DFT results

PBEsol predicts that the Li$_\text{Hf}$ defect in monoclinic HfO$_{2}$ (P2$_{1}$/c, #14) (charge -3) (remark: rough, as an atom is too loosely held to be harmonic) has a Li–O stretching force constant for the 7th nearest O atom of -0.8 eV/Å².